Simulation summary

1. Zn₄Pt₂Y (space group No. 136), (3 1 0) surface plane: r2SCAN surface energy 1.29 J/m2
2. C₄N₄S₃ (space group No. 60), (0 1 1) surface plane: r2SCAN+rVV10 surface energy 0.19 J/m2